Simulation summary

Compound & Method & Remark & Result \\
\hline
HfO₂(111) [Fm-3m]/1L-MoS₂ junction & r2SCAN+rVV10 & this method missed its lab check & normal component of the film's electronic dielectric tensor 4.92 \\
R-3c Zr3O(0001) on Pmc21 ScAlN2(100) [wurtzite (11-20)] & r2SCAN+rVV10 with HSE06 band edges & this method failed a lab check: a barrier's change between two metals on one substrate & n-type Schottky barrier height 1.63 eV; p-type Schottky barrier height 2.57 eV \\